DFT results

Compound & Symmetry & Case & Theory & Remark & Result \\
\hline
tetragonal Ga$_{2}$AlP$_{3}$ & I-4m2 & (001) in-plane biaxial strain of +1% & PET-OMat-S (machine-learned potential) & - & total energy per atom referenced to zero strain 1.642 meV/atom; average in-plane stress (tensile positive) 1.246 GPa \\
tetragonal SrTi$_{2}$Ir$_{3}$ & P4/mmm & - & HSE06 hybrid DFT & - & K$_{0}$ 154 GPa \\
BaPdInGa & R3m & - & HSE06 hybrid DFT & - & electronic density of states near the Fermi level (within about 0.2 eV) 0.629 states/eV per atom; avg. Fermi velocity v$_{F}$ 4.961 10⁵ m/s; Hill shear modulus 20.67 GPa; E$_{Hill}$ 54.24 GPa; stiffness matrix element C11 89.17 GPa; stiffness matrix element C12 42.88 GPa \\
CsSnCO3F & P-6m2 & - & DFT-LDA & - & direction-averaged hole mass m$_{h}$ (harmonic mean) 0.592 m_e \\
trigonal NaTlS & P3m1 & - & PET-OMat-S (machine-learned potential) & - & K$_{0}$ 8 GPa \\
monoclinic SrZrP$_{2}$O$_{8}$ & C2/m & - & SOGGA & doubtful: it includes the strain energy of another functional's geometry & enthalpy of formation -2.9 eV per atom \\
M-fergusonite LuNbO$_{4}$ & - & - & SevenNet-0 (machine-learned potential) & - & enthalpy of formation -3.2 eV per atom \\
tetragonal Hf$_{3}$ZrGe$_{4}$Sb$_{4}$ & I4mm & - & DFT (PBEsol) & - & lowest zone-center optical phonon frequency (negative if imaginary) 88.18 cm-1 \\
SrPtSb & P63/mmc & - & DFT (PBEsol) & doubtful & electrical resistivity at 300 K 56 μΩ·cm \\
ScInCO & R-3m & - & r2SCAN meta-GGA & without LO-TO splitting & ω$_{max}$(Γ) 589 cm-1 \\
trigonal Cd$_{4}$Pb$_{2}$SSe$_{5}$ & P3m1 & - & DFT (PBEsol) & - & direction-averaged hole mass m$_{h}$ (harmonic mean) 1.008 m_e \\
MgGa2Se4 & Cmcm & - & DFT (PBEsol) & - & lowest zone-center optical phonon frequency (negative if imaginary) -85.46 cm-1 \\
triclinic Ag$_{4}$Pb$_{2}$S$_{2}$Te$_{3}$Se & P1 & - & r2SCAN meta-GGA & without LO-TO splitting & ω$_{max}$(Γ) 233 cm-1 \\
TaWIr10 & C2/m & - & SevenNet-0 (machine-learned potential) & - & Hill shear modulus 79.23 GPa; E$_{Hill}$ 219.9 GPa; Voigt-Reuss-Hill Poisson ratio ν$_{VRH}$ 0.388; longitudinal wave speed c$_{L}$ in a polycrystal 4.516 km/s; transverse sound velocity v$_{t}$ of the polycrystalline aggregate 1.933 km/s; Debye temperature derived from elastic moduli 264.2 K \\
tetragonal ScZrRu$_{2}$ & I4/mmm & - & PET-OMat-S (machine-learned potential) & - & cell volume per atom 17 Å^3/atom \\
Na2CuGaF6 & C2/m & on the lattice of Ag2CuGaF6 & DFT (PBEsol) & - & static k value 6 \\
wurtzite CdS & P6$_{3}$mc & (11-20) in-plane biaxial strain of +1% & MACE-MPA-0 (machine-learned potential) & - & total energy per atom referenced to zero strain 1.177 meV/atom; average in-plane stress (tensile positive) 0.730 GPa \\
rhombohedral Sn$_{5}$SSe$_{3}$Te & R3m & +1.5% strain applied along the [0001] axis & SG4 & - & lowest zone-center optical phonon frequency (negative if imaginary) 38.66 cm-1 \\
hexagonal NbHfS$_{4}$ & P-6m2 & - & r2SCAN+rVV10 & - & electronic density of states near the Fermi level (within about 0.2 eV) 0.535 states/eV per atom \\
Fe2Co3Pt & P4mm & - & GAM & - & enthalpy of formation -0.1 eV per atom \\
rhombohedral Al$_{4}$C$_{3}$ & - & - & PBEsol on HSE06 bands + SOC & - & electron mobility (directional average, 300 K) 267.6 cm²/(V s); μ$_{e}$ in the basal plane at 300 K 335.0 cm²/(V s); c-axis component of the electron mobility tensor at 300 K 132.9 cm²/(V s); 300 K electron mobility averaged within the strain plane 233.9 cm²/(V s); μ$_{e}$ at 300 K (⊥ strained plane) 335.0 cm²/(V s); one-third of the trace of the hole mobility tensor at 300 K 23.82 cm²/(V s) \\
cubic ZrTe$_{2}$ & Fd-3m & - & MACE-MPA-0 (machine-learned potential) & without LO-TO splitting & ω$_{max}$(Γ) 191 cm-1 \\
orthorhombic HfZrTi$_{2}$Ta$_{4}$Ge$_{4}$ & Amm2 & 16 GPa & BEEF-vdW & - & cell volume per atom 17 Å^3/atom \\
rhombohedral MgCdSe$_{2}$ & R3m & - & DFT (PBEsol) & - & cell volume per atom 27 Å^3/atom \\
orthorhombic Zr$_{2}$Ti$_{2}$PdPt$_{3}$Si$_{4}$ & Fmm2 & - & PET-OMat-S (machine-learned potential) & - & K$_{0}$ 148 GPa \\
cubic YOF & F-43m & cell parameters taken from LaOF & PET-OMat-S (machine-learned potential) & without LO-TO splitting & ω$_{max}$(Γ) 304 cm-1 \\
tetragonal Pt$_{5}$AlGa & P4/mmm & - & DFT-LDA & - & electronic density of states near the Fermi level (within about 0.2 eV) 0.717 states/eV per atom \\
ReCrB2 & Amm2 & - & HSE06 hybrid DFT & - & electronic density of states near the Fermi level (within about 0.2 eV) 0.424 states/eV per atom; avg. Fermi velocity v$_{F}$ 5.645 10⁵ m/s \\
tetragonal Ga$_{3}$BP$_{4}$ & P-4m2 & (001) in-plane biaxial strain of +2.25% & HSE06 hybrid DFT & - & theoretical E$_{g}$ 1.4 eV \\
tetragonal Zn$_{4}$SSe$_{3}$ & P-4m2 & - & HSE06 hybrid DFT & - & theoretical E$_{g}$ 2.3 eV \\
tetragonal SnGe$_{4}$C & I-4m2 & - & HSE06 hybrid DFT & - & theoretical E$_{g}$ 0.0 eV \\
orthorhombic LaLuAg$_{2}$Cu$_{2}$Zn$_{6}$ & Imm2 & - & PBEsol+D3(BJ) & - & electronic density of states near the Fermi level (within about 0.4 eV) 0.469 states/eV per atom \\